Calculated properties

AK13 predicts that SrCd2O3 (Immm) has a mean electronic dielectric constant ε∞ of 4.361 and an orientationally averaged refractive index in the long-wavelength limit of 2.088.

r2SCAN+D3(BJ) gives Cs3RbHFBr2 (Pm) a mean electronic dielectric constant ε∞ of 2.535 and an orientationally averaged refractive index in the long-wavelength limit of 1.592.